DFT results

At the r2SCAN+rVV10 level, non-polar orthorhombic (Pbcn) HfO2 with Zr on 25% of the cation sites, with the dopants filling adjacent cation planes in turn, normal to the polar phase's b axis (Hf24Zr8O64 supercell, cell shape and volume relaxed to zero stress) shows an effective coordination number of zirconium of 5.8, a mean bond length of zirconium atoms of 2.098 Å, an effective coordination number of hafnium of 5.8, a mean bond length of hafnium atoms of 2.081 Å, an effective coordination number of oxygen of 2.9 and a mean bond length of oxygen atoms of 2.085 Å. At the RPBE level, pseudomorphic Ag on clean W-terminated WC(0001) (remark: the same calculation in r2SCAN+rVV10 missed its lab check on wetting) shows an incremental formation energy per atom of layer 1 vs. unstrained bulk metal (negative values indicate wetting) of -0.37 eV, a film growth energy per atom for monolayer 2, referenced to the relaxed bulk metal of -0.05 eV, a film growth energy per atom for monolayer 3, referenced to the relaxed bulk metal of -0.06 eV, a γ(1 ML/substrate) − γ(bare substrate), with μ_metal = E_bulk of -0.81 J/m² and an Eb per atom at 1 ML vs. free atoms (positive = bound) of 2.38 eV. At the rev-vdW-DF2 level, SiF2I adsorbed on Si-terminated TiSi2(111) (Strukturbericht C54) shows a Bader net charge Q_ads of -0.45 e, a ΔΦ (after minus before adsorption) at one adsorbate per 1.36 nm² of 0.48 eV and a highest harmonic vibrational frequency of the adsorbate of 818 1/cm. According to PBE0-D3(BJ)/SMD//B3LYP-D4 with 12 explicit outer waters, [GeF2(OH)2(H2O)2](aq) + HF(aq) = [GeF3(OH)(H2O)2](aq) + H2O (remark: not checked against measurements, and ωB97M-V/SMD's mean absolute error on binding constants is 1.8 log units) has a decimal logarithm of the equilibrium constant K at 25 °C of 5.8. According to hybrid DFT (HSE06), Co on Ti's site in anatase TiO2 (space group I41/amd) (in its lowest form at each charge) (remark: not checked against measurements) has a trace of the relaxation volume tensor for q = -2, EF at the VBM of 4.4 Å3 and a relaxation volume in charge state -2 with the Fermi level at the conduction band minimum of 4.8 Å3. At the ωB97M-V//ωB97X-D3(BJ) level, the gas-phase dissociation AlMe(NHtBu)⁺ → AlMe⁺ + NHtBu (remark: not checked against measurements) shows an energy change on dissociation at 0 K of 4.61 eV. According to scalar-relativistic Hartree-Fock, a single gas-phase pair of neutral Cr and Lu atoms (zero of energy at infinitely separated atoms, lowest electronic state obtained) (remark: not checked against measurements) has an energy relative to the separated atoms at R = 1.3 Å of 36.66 eV, an energy relative to the separated atoms at R = 1.4 Å of 24.84 eV, an energy relative to the separated atoms at R = 1.5 Å of 17.34 eV, an energy relative to the separated atoms at R = 1.6 Å of 12.38 eV, an energy relative to the separated atoms at R = 1.8 Å of 6.524 eV and an energy relative to the separated atoms at R = 2 Å of 3.649 eV. According to r2SCAN with HSE06 band edges, a substitutional Mo impurity at the Zr site in ZrO2 (space group Pca21, No. 29) (optimal growth conditions for doping, Mo at 0 eV and Zr at -4.85 eV on a chemical-potential scale where the pure elements are 0) (remark: not checked against measurements) has a defect formation energy at the valence band maximum (q = -4) of 19.94 eV and a formation energy with the Fermi level at midgap of 0.82 eV. At the DFT (r2SCAN) level, Cu at the Rh/TaN coincidence phase boundary, (111) plane of Rh against the Ta-terminated (0001) plane of WC-type TaN (most stable solute position, Γ = 1/1.00 atoms/nm², 16:13 interface supercell, twisted by 13.9°, TaN lattice strained 1.5% and 1.5%) (remark: an idealized interface, with no sites tried inside the TaN) shows a minimum Cu-Rh distance from the solute of 2.59 Å, a Bader charge on the Cu solute atom of 0.22 e, a Hirshfeld magnetic moment of the Cu solute of 0.00 Bohr magnetons and a Voronoi atomic volume of segregated Cu of 13.6 Å3. According to RPBE ΔSCF on r2SCAN+rVV10 geometries, a surface Cu atom (bonded to 9 Cu, and to O of the adsorbate; 0.1 Å above the adsorbate-free surface's top heavy atom; one of 4 alike) beside intact adsorbed O3 on clean Cu(111) surface (surface concentration Γ = 1.14 nm⁻²) (remark: at best metastable, as a reacted form is lower) has a BE(Cu 2p3/2) relative to the Fermi edge with single-line experimental calibration of 932.40 eV and a Cu 2p3/2 binding energy shift relative to the substrate peak of -0.41 eV. According to hybrid DFT (HSE06), H at an interstitial site paired with a N vacancy in β-Si3N4 (space group P63/m, No. 176) (charge -3, spin 1/2, on the N site with 3 Si at a mean 1.74 Å, about Cs symmetry, nucleus: Si with 3 N at 1.83 Å and 1 Si at 2.38 Å, 2.38 Å from the atom with the most spin, mean of 2 alike) (remark: the isotropic part lacks core polarization) has a ²⁹Si A-tensor principal component of least magnitude of -52.1 MHz, a median-magnitude eigenvalue of A(²⁹Si) of -57.4 MHz and a ²⁹Si HF tensor principal value Aii (largest in magnitude) of -114 MHz. At the r2SCAN+rVV10 level, Re adatom on free-standing N-doped monovacancy graphene, with the 3 atoms around the C vacancy replaced by N (remark: this method missed its lab check) shows a transition-state energy of through-layer migration, bulk rhenium as reference of 5.88 eV and an energy relative to an adatom on the pristine sheet at the transition state for passing through of -1.91 eV. At the RPBE//r2SCAN+rVV10 level, the etch step (*O)2SiF2 + FNO(g) → (*O)SiF3 + *ONO (FNO breaking the Si-O back bond) on α-quartz SiO2(0001) surface with 9.7 F atoms/nm² (cell area 1.44 nm²) (remark: not checked against measurements) shows an adsorption energy of the pre-reaction complex (negative if exothermic) of 0.15 eV and an energy of reaction (infinitely separated reactants to product) of 0.93 eV. In the lab, Zr (β (bcc), Im-3m) shows a vacancy formation energy of 1.75 eV. At the RPBE on rescaled r2SCAN geometries level, a neutral vacancy in Zr (space group P63/mmc, No. 194) (remark: not checked against measurements) shows a ΔEf of 2.0 eV. According to DFT (r2SCAN), Nb on Rh's site at the intrinsic stacking fault on (111) in Rh (space group Fm-3m) has a net atomic charge of Nb from Bader analysis, site nearest the fault plane of 1.50 e, a nearest-neighbour distance of Nb at the site closest to the fault plane of 2.675 Å, a Bader charge of Nb far from the fault of 1.51 e, a nearest-neighbor distance of Nb far from the fault of 2.683 Å and a relaxation volume at a bulk-like site far from the fault plane of 3.4 Å3. According to PBE0-D3(BJ)//ωB97X-D3(BJ), the homogeneous gas reaction in which In(CH3)3 and Al(C2H5)3 swap ligands to yield In(C2H5)(CH3)2 and Al(C2H5)2(CH3) (remark: not checked against measurements) has a ΔH of reaction at 298 K of -2.2 kJ/mol. According to binary-encounter-Bethe (BEB) theory on Hartree-Fock orbitals with an ωB97M-V threshold, gaseous P(NMe2) (name: (dimethylamido)phosphorus) (remark: not checked against measurements) has a total electron-impact ionization cross section at 8 eV of 0.410 Å², a total electron-impact ionization cross section at 10 eV of 1.17 Å², a total electron-impact ionization cross section at 12 eV of 1.87 Å², a total electron-impact ionization cross section at 15 eV of 3.03 Å², a total electron-impact ionization cross section at 20 eV of 5.36 Å² and a total electron-impact ionization cross section at 30 eV of 8.79 Å². At the r2SCAN-D4/SMD//B3LYP-D4 level, the aqueous oxidation of the Si-Si bond of Si(SiH3)(CH3)(OH)-SiH3 (a cluster model of silicon with carbon) by HO2⁻ (3 further explicit waters, etchant at 1 mol/L, multistep oxidation) (remark: this method missed its lab check) shows a ΔG‡(25 °C, largest rise from reactants or any earlier minimum) of 44.0 kJ/mol and a log10 of the Eyring rate constant per bond (s⁻¹) at 25 °C and 1 M etchant of 5.1. According to ωB97X-D3(BJ), the transition state for the gas-phase reaction of Si(CH3)3(OCH3) with Si(OCH3)(OSiH3)3 to give Si(CH3)3(OSi(OSiH3)3) and CH3OCH3 (singlet path; second reactant: a molecular model of a methoxy group; surface modeled: silica) has a length of the forming C–O bond of 1.98 Å and a C–O Mayer bond order (forming bond) of 0.34. At the DFT (r2SCAN) level, ZrIr (space group Cmcm) (r2SCAN structure, axes a < c < b) shows a resistivity–mean free path product for transport along a, constant-λ approximation of 9.62 ×10⁻¹⁶ Ω m², a ρ₀λ product along b (constant mean free path approximation) of 47.2 ×10⁻¹⁶ Ω m², a ρ₀λ product along c (constant mean free path approximation) of 20.6 ×10⁻¹⁶ Ω m² and a resistivity × mean free path (constant MFP, based on direction-averaged conductivity) of 17.3 ×10⁻¹⁶ Ω m². At the ωB97M-V/SMD//B3LYP-D4 level, the cleavage of the Si–N bond of the silicon nitride cluster model Si(NHSiH3)2(OH)-NHSiH3 by NH3 in aqueous solution (associative attack at 1 molar etchant, with 3 more water molecules included explicitly) (remark: this method missed its lab check; in ωB97M-V/SMD it lies below a neighboring minimum, so is no barrier from that side) shows a Gibbs energy at 25 °C of the second transition state, where the silicon–nitrogen bond breaks, referenced to infinitely separated reactants of 81.5 kJ/mol. At the RPBE ΔSCF on r2SCAN+rVV10 geometries level, a surface Al atom (bonded to 6 Al, and to Cl and Mo of the adsorbate; 0.3 Å above the adsorbate-free surface's top heavy atom) beside the adsorbed product of the step MoOCl4 → MoOCl3* + Cl* on clean Al(111) surface (surface concentration Γ = 0.91 nm⁻²) (remark: its lab check passed, but had no case like this; the product may have lower forms) shows a BE(Al 2p3/2) relative to the Fermi edge with single-line experimental calibration of 73.11 eV and an Al 2p3/2 binding energy shift relative to the substrate peak of 0.46 eV. At the DFT (r2SCAN) level, an O atom (bonded to 3 In; 2.66 Å from the defect) at an O vacancy holding one H (charge -1; as H on metal; the missing O was bonded to 3 In and 1 Zn; nearest metals In at 1.7 Å, In at 2.0 Å, In at 2.3 Å, In at 3.5 Å and In at 3.9 Å) in amorphous multicomponent oxide with In, Ga and Zn cations in a mole ratio of 10:1:1 (remark: such values missed their lab check; a learned potential made the glass; it may ionize in a larger cell; metals trap two of the electrons, and in HSE06 such forms are almost never as stable as charge +1) shows a nuclear quadrupole coupling constant C_Q of ¹⁷O of 5.01 MHz and a quadrupolar asymmetry of 0.72. According to PBEsol + transition-state theory with r2SCAN vibrations, a La vacancy in Al2La (space group Fd-3m, No. 227) (remark: the same calculation in r2SCAN missed its lab check on diffusion in compounds) has a log10 of the defect diffusion coefficient in cm²/s at 300 °C of -9.0.